Calculated properties

With r²SCAN, we obtain for Sc2NiIr3Si4 in P-4m2 a width of hyperbolic range of 0.00 eV and a mean interband ε2 from 800 to 2500 nm of 47.

Calculations on BaSrSiSe4 in #11 with r²SCAN+rVV10 yield a mean Bader charge (Ba) of 1.50 e, a mean Bader charge (Sr) of 1.54 e, a mean Bader charge (Si) of 2.27 e and a mean Bader charge (Se) of -1.33 e.

With r²SCAN+rVV10, we obtain for Hg3O2(SO4) in P3121 an electrons per atom (filled shells, Hg 5d) of 9.8, a band centre from the valence band top (filled shells, Hg 5d) of -4.95 eV, an electrons per atom (filled shells, S 3p) of 1.2, a band centre from the valence band top (filled shells, S 3p) of -6.41 eV, an electrons per atom (filled shells, O 2p) of 5.0 and a band centre from the valence band top (filled shells, O 2p) of -3.17 eV.

Calculations on Ag2Ti2P2S11 in #62 with r²SCAN yield a r2SCAN gap without the coupling of 0.81 eV.

Calculations on AgMnCl5 in #9 with HSE yield a computed least direct gap of 1.54 eV.

With r²SCAN, we obtain for LaFeSi2 in #11 a volume of 18.5 Å³ per atom.

Calculations on LuIn(BO3)2 in #148 with r²SCAN yield a field gradient Vzz (Lu) of -12.5 ×10²¹ V/m², a field gradient's asymmetry (Lu) of 0.00, a quadrupole coupling size (Lu) of 1054 MHz, a highest NQR line (Lu) of 226 MHz, a field gradient Vzz (In) of -2.54 ×10²¹ V/m² and a field gradient's asymmetry (In) of 0.00.

Calculations on Ti2NiRh5 in #55 with r²SCAN yield an electrons per atom (filled shells, Ti 3d) of 2.8, a band centre from the Fermi level (filled shells, Ti 3d) of -2.46 eV, an electrons per atom (filled shells, Ni 3d) of 8.8, a band centre from the Fermi level (filled shells, Ni 3d) of -1.87 eV, an electrons per atom (filled shells, Rh 4d) of 8.2 and a band centre from the Fermi level (filled shells, Rh 4d) of -2.92 eV.

With r²SCAN, we obtain for tetragonal MoB a mean Bader basin volume (Mo) of 12.5 Å³ and a mean Bader basin volume (B) of 8.1 Å³.

With r²SCAN, we obtain for Sr2Cu6GaAl in #166 a colour CIELAB (L*) of 86, a colour CIELAB (a*) of -1, a colour CIELAB (b*) of 13 and a colour CIELAB (C*) of 13.

Calculations on BaAsSe2 in C2 with r²SCAN+rVV10 yield a mean Bader basin volume (Ba) of 28.7 Å³, a mean Bader basin volume (As) of 26.1 Å³ and a mean Bader basin volume (Se) of 34.4 Å³.

Calculations on Zr5Fe4Rh in P4/mmm with r²SCAN yield a mean Bader charge (Zr) of 1.28 e, a mean Bader charge (Fe) of -1.22 e and a mean Bader charge (Rh) of -1.54 e.

With r²SCAN+rVV10, we obtain for BaAgNbS4 in #11 a mean Bader basin volume (Ag) of 20.5 Å³, a mean Bader basin volume (Ba) of 27.2 Å³, a mean Bader basin volume (Nb) of 13.6 Å³ and a mean Bader basin volume (S) of 29.4 Å³.

With r²SCAN+rVV10, we obtain for La3AlVSe7 in #173 a largest spin moment within a sphere of 2.36 μB, a mean spin splitting in the top 1 eV of filled states of 0.004 eV, a mean spin splitting in the bottom 1 eV of empty states of 0.006 eV and a best other order less best altermagnet of 0.0 meV per magnetic atom.

Calculations on SrAc2H8 in #71 with r²SCAN yield an electron mass (along a) of 0.74 m_e, an electron mass (along c) of 0.81 m_e and an electron mass (along b) of 1.2 m_e.

Calculations on Bi2MgMnS4Br2 in #12 with r²SCAN yield a net moment of 0.00 μB per atom.